DFT results

fluorinated m-HfO2(-111) with 18.3 F/nm², reaction Hf* + 4 F* + 2 HNMe2(g) → Hf vacancy + HfF2(NMe2)2(g) + 2 HF(g) at a top Hf atom (originally bonded to 6 F; already out on the surface, 6.3 Å from its lattice site), surface: rebuilt, cell area: 1.31 nm² | rev-vdW-DF2//r2SCAN+rVV10 (remark: r2SCAN+rVV10 missed its lab check on which materials etch; the surface has many rebuilt forms, and lower ones may exist; the surface is metastable, as it has a lower form) | overall energy of reaction per atom etched: 4.18 eV
ZnF2(101), reaction Zn* + 2 F* + Hacac(g) → Zn vacancy + ZnF(acac)(g) + HF(g) at a top Zn atom (originally bonded to 5 F), 1.32 nm² cell | ωB97M-V//r2SCAN+rVV10 (remark: r2SCAN+rVV10 missed its lab check on which materials etch) | overall energy of reaction per atom etched: 3.02 eV
fluorinated α-Al2O3(0001), with 10.2 F per nm², reaction Al* + 3 F* + 2 CH3CN(g) → Al vacancy + AlF3(CH3CN)2(g) at a top Al atom (originally bonded to 3 F and 3 O), in a rebuilt form of the surface, 1.37 nm² cell | ωB97M-V//r2SCAN+rVV10 (remark: not checked against measurements; the surface has many rebuilt forms, and lower ones may exist) | overall energy of reaction per atom etched: 2.83 eV
hexacoordinate site on the (100) face of ScF3, reaction Sc* + 3 F* + 2 Si(CH3)3(OCH3)(g) → Sc vacancy + ScF(OCH3)2(g) + 2 SiF(CH3)3(g) at a top Sc atom (originally bonded to 6 F), cell area 1.62 nm² | RPBE//r2SCAN+rVV10 (remark: r2SCAN+rVV10 missed its lab check on which materials etch; includes a rearrangement of the surface; the vacancy's form may be peculiar to r2SCAN+rVV10) | overall energy of reaction per atom etched: 4.06 eV
pristine CaO(100) surface, reaction Ca* + 2 Htfac(g) → Ca vacancy holding 2 H + Ca(tfac)2(g) (tfac = trifluoroacetylacetonate) at a top Ca atom (originally bonded to 5 O), cell area 1.37 nm² | r2SCAN+rVV10 (remark: this method missed its lab check on which materials etch) | overall energy of reaction per atom etched: -0.74 eV
bulk CuBr (F-43m), etch reaction CuBr(s) + CO(g) → CuBr(CO)(g) | ωB97M-V//r2SCAN+rVV10 (remark: only r2SCAN+rVV10 has a lab check's verdict) | overall energy of reaction per atom etched: 0.81 eV
LaCl3 bulk (P63/m), etch reaction LaCl3(s) + C2H6(g) → LaCl2(C2H5)(g) + HCl(g) | RPBE//r2SCAN+rVV10 (remark: only r2SCAN+rVV10 has a lab check's verdict) | overall energy of reaction per atom etched: 4.08 eV
six-coordinate site of α-AlF3(01-12), reaction Al* + 3 F* + 2 SiBr4(g) → Al vacancy + AlFBr2(g) + 2 SiFBr3(g) at a top Al atom (originally bonded to 6 F), cell area 1.92 nm² | HSE06-D3(BJ)//r2SCAN+rVV10 (remark: r2SCAN+rVV10 missed its lab check on which materials etch) | overall energy of reaction per atom etched: 4.76 eV
chlorinated monoclinic HfO2(-111) surface at a Cl coverage of 9.2 nm⁻², reaction Hf* + 4 Cl* + H2O(g) → Hf vacancy + HfCl3(OH)(g) + HCl(g) at a top Hf atom (originally bonded to 4 O and 3 Cl), cell area 1.31 nm² | RPBE//r2SCAN+rVV10 (remark: r2SCAN+rVV10 missed its lab check on which materials etch; includes the strain of a crowded layer; may include a rearrangement of the surface) | overall energy of reaction per atom etched: -2.19 eV
SrF2(111), reaction Sr* + 2 F* + 2 SiI4(g) → Sr vacancy + SrI2(g) + 2 SiFI3(g) at a top Sr atom (originally bonded to 7 F), 1.29 nm² cell | RPBE//r2SCAN+rVV10 (remark: r2SCAN+rVV10 missed its lab check on which materials etch) | overall energy of reaction per atom etched: 3.48 eV
BaF2(111) surface, reaction Ba* + 2 F* + C2H6(g) → Ba vacancy + BaF(C2H5)(g) + HF(g) at a top Ba atom (originally bonded to 7 F), cell area 1.48 nm² | rev-vdW-DF2//r2SCAN+rVV10 (remark: r2SCAN+rVV10 missed its lab check on which materials etch) | overall energy of reaction per atom etched: 8.37 eV
CdF2(111) surface, reaction Cd* + 2 F* + 2 Ga(NMe2)3(g) → Cd vacancy + Cd(NMe2)2(g) + 2 GaF(NMe2)2(g) at a top Cd atom (originally bonded to 7 F), cell area 1.50 nm² | HSE06-D3(BJ)//r2SCAN+rVV10 (remark: r2SCAN+rVV10 missed its lab check on which materials etch) | overall energy of reaction per atom etched: 4.08 eV
fluorinated anatase TiO2(101) with an F coverage of 10.3 nm⁻², reaction Ti* + 4 F* + H(Me2amd)(g) → Ti vacancy + TiF3(Me2amd)(g) + HF(g) (Me2amd = N,N'-dimethylacetamidinate) at a top Ti atom (originally bonded to 4 O and 2 F), cell area 1.16 nm² | ωB97M-V//r2SCAN+rVV10 (remark: r2SCAN+rVV10 missed its lab check on which materials etch) | overall energy of reaction per atom etched: 3.97 eV
CuCl(110) surface, reaction Cu* + Cl* + dmpe(g) → Cu vacancy + CuCl(dmpe)(g) (dmpe = 1,2-bis(dimethylphosphino)ethane) at a top Cu atom (originally bonded to 3 Cl), cell area 1.60 nm² | ωB97M-V//r2SCAN+rVV10 (remark: not checked against measurements; the whole slab distorted, so it may not be the real surface) | overall energy of reaction per atom etched: 0.30 eV
PbF2 bulk (Fm-3m), etch reaction PbF2(s) + 2 NH3(g) → PbF2(NH3)2(g) | HSE06-D3(BJ)//r2SCAN+rVV10 (remark: only r2SCAN+rVV10 has a lab check's verdict) | overall energy of reaction per atom etched: 0.94 eV
(-111) face of β-ZrF4, reaction Zr* + 4 F* + 2 NH3(g) → Zr vacancy + ZrF4(NH3)2(g) at a top Zr atom (originally bonded to 6 F), cell area 1.80 nm² | RPBE//r2SCAN+rVV10 (remark: not checked against measurements) | overall energy of reaction per atom etched: -0.62 eV